Simulation summary

Q: What does HSE06 hybrid DFT give for As2 O4 Zn1 (P2_1/c)?
A: The theoretical E_g (direct) is 5.04 eV and the theoretical E_g^SOC is 4.82 eV.